DFT results

Within DD-r2SCAN, a native arsenic interstitial (As_i) in zinc-blende gallium arsenide [F-43m] (net spin 0 μB at charge +1 and 1 μB at charge 0, in a metastable form at charge 0) (remark: one vibration describes it poorly; from an extrapolated curve; such barriers missed their lab check, and real ones can be far lower) is found to have an E_b (Marcus), electron capture, q = +1 of 0.04 eV.

A complex of a substitutional indium atom and oxygen in an interstitial position (In_Si–O_i) in c-silicon (net spin 1 μB at charge 0 and 0 μB at charge -1) was studied in HISS (remark: the pair isn't bound at some charges; one vibration describes it poorly; such barriers missed their lab check, and real ones can be far lower), where its E_b (Marcus), electron capture, q = 0 equals 0.20 eV and its non-radiative hole-capture barrier by Marcus theory, starting from charge state -1 equals 0.01 eV.

Within DD-r2SCAN, C on O's site next to La on Hf's site in monoclinic HfO2 [P21/c] (on the O site with 3 Hf neighbours at a mean 2.08 Å, net spin 1 μB at charge +2 and 2 μB at charge +1, in a metastable form at charge +2) (remark: it has rearranged away from the named sites; one charge is never the lowest (negative U); such barriers missed their lab check, and real ones can be far lower) is found to have an E_b (Marcus), electron capture, q = +2 of 0.99 eV.

A complex of oxygen-site nitrogen and hydrogen in an interstitial position (N_O–H_i) in bixbyite indium oxide [Ia-3] (net spin 0 μB at charge +2 and 1 μB at charge +1, in a metastable form at charge +2) was studied in HISS (remark: one charge is never the lowest (negative U); a lower electronic state was found; one vibration describes it poorly; the host also self-traps holes; from an extrapolated curve; such barriers missed their lab check, and real ones can be far lower), where its non-radiative hole-capture barrier by Marcus theory, starting from charge state +1 equals 0.25 eV.